First-principles data

+1.5%-strained GaSb | golden rule with model ε(q) on k·p from HSE with spin-orbit coupling, exact exchange interpolated by composition | log10 of the direct hole Auger coefficient Cp -28.76 cm⁶/s